beta-Ga2O3 (C2/m), F on O's site next to Mg on Ga's site, in its lowest form at each charge / HSE06 (remark: not checked against measurements) / defect relaxation volume for q = 0: 3.6 Å3 / biaxial strain coefficient of the formation energy, (001) plane, tensile strain positive, charge state q = 0: -61 meV/% / strain derivative of the defect formation energy under uniaxial tension along [100], charge state 0: -11 meV/%
low-density amorphous InGaZnO4 (4.75 g/cm³), O atom (bonded to 1 Ga and 2 Zn; 3.77 Å from the defect) at an O vacancy (charge 0; the missing O was bonded to 3 In; nearest metals In at 1.7 Å, In at 1.9 Å, In at 2.0 Å, Zn at 3.1 Å and Zn at 3.4 Å) / r2SCAN (remark: such values missed their lab check; a learned potential made the glass; the sign means little, as η is near 1) / ¹⁷O QCC (C_Q): 4.50 MHz / asymmetry parameter of the nuclear quadrupole interaction: 0.93